Computed values

reaction Ni(CH2CHCH2)2(g) + 3 Al(CH3)3(g) → NiAl(s) + 2 Al(CH2CHCH2)(CH3)2(g) + 5 CH3(g), per Ni(CH2CHCH2)2 consumed
functional: ωB97M-V with measured sublimation enthalpies and rev-vdW-DF2's formation energy of the solid
remark: this method missed its lab check
reaction enthalpy at 298 K: 6.03 eV

reaction Ni(Me-amd)2(g) + 3/5 Si2H6(g) → Ni(s) + 6/5 [CH3][N]1[SiH]2[N]([CH3])[C]12[CH3](g) + 4/5 C2H6(g) + 8/5 CH2NH(g), Me-amd: N,N'-dimethylacetamidinate
functional: ωB97M(2) with measured sublimation enthalpies
remark: the same calculation in ωB97M-V missed its lab check
reaction enthalpy at 298 K: 1.01 eV